First-principles data

crystal  symmetry  method  refractive-index anisotropy Δn at 589 nm (when below the direct energy gap)  real part of the refractive index at 589 nm (provided the direct gap exceeds the photon energy)
Mo3AlMgLiO12  R-3  r²SCAN with independent particles and HSE06's gap, at 589 nm  0.008  1.89
orthorhombic HfCaO3  Pnma  r²SCAN with independent particles and HSE06's gap, at 589 nm  0.016  1.99
BiMg2O6As  Cmcm  r²SCAN with independent particles and HSE06's gap, at 589 nm  0.080  1.89
Mg3Ca4H14  P-62m  r²SCAN with independent particles and HSE06's gap, at 589 nm  0.064  2.01
ordered Ge0.5Si0.5S2  I-4  r²SCAN+rVV10 with independent particles and HSE06's gap, at 589 nm  0.057  2.44
ordered Mg0.2Zn0.8Te  P3m1  r²SCAN+rVV10 with independent particles and G0W0's gap, at 589 nm  0.004  2.74
orthorhombic ScGdO3  -  r²SCAN with independent particles and HSE06's gap, at 589 nm  0.049  2.05
ordered AlAs0.5P0.5  P-4m2  r²SCAN with independent particles and HSE06's gap, at 589 nm  0.008  2.96